Simulation summary

When a free pair of neutral rhodium and palladium atoms (lowest-energy electronic solution found, vs. two non-interacting atoms) is calculated with scalar-relativistic Hartree-Fock (remark: not checked against measurements), the interaction energy at a separation of 0.35 Å is 8257.9 eV, the interaction energy at a separation of 0.4 Å is 5653.3 eV, the interaction energy at a separation of 0.45 Å is 4029.4 eV, the interaction energy at a separation of 0.5 Å is 2971.4 eV, the interaction energy at a separation of 0.6 Å is 1697.9 eV and the interaction energy at a separation of 0.7 Å is 980.2 eV.
We ran rev-vdW-DF2 with spin-orbit coupling on a 5-layer stack of MoS2 in AbA CaC AcA BaB AbA stacking (bottom-up stacking notation, uppercase anions) (remark: not checked against measurements) and found that its average electrostatic potential at the atoms of layer 2 relative to those of layer 1 (layers numbered from the bottom) is 69.8 mV, its average electrostatic potential at the atoms of layer 3 relative to those of layer 2 (layers numbered from the bottom) is 1.4 mV, its average electrostatic potential at the atoms of layer 4 relative to those of layer 3 (layers numbered from the bottom) is 61.7 mV and its average electrostatic potential at the atoms of layer 5 relative to those of layer 4 (layers numbered from the bottom) is -8.9 mV.